First-principles data

| compound | system | method | remark | result |
|---|---|---|---|---|
| gaseous BMe(OH) | name: hydroxo(methyl)boron | binary-encounter-Bethe (BEB) theory on Hartree-Fock orbitals with an ωB97M-V threshold | this method missed its lab check | maximum total EI cross section 6.62 Å² |
| amorphous In-Ga-Zn oxide (In:Ga:Zn = 1:4:1) | O atom (bonded to 3 Ga; to 2 Ga without the defect; 2.34 Å from the defect) at interstitial H (charge -1; as H on metal; nearest metals Ga at 1.6 Å, Ga at 1.6 Å, Ga at 2.5 Å, Ga at 3.1 Å and Ga at 3.3 Å) | r²SCAN | such values missed their lab check; a learned potential made the glass; usually not the lowest form at this charge; includes a lasting rearrangement of the glass | ¹⁷O C_Q 3.98 MHz; quadrupolar asymmetry 0.54 |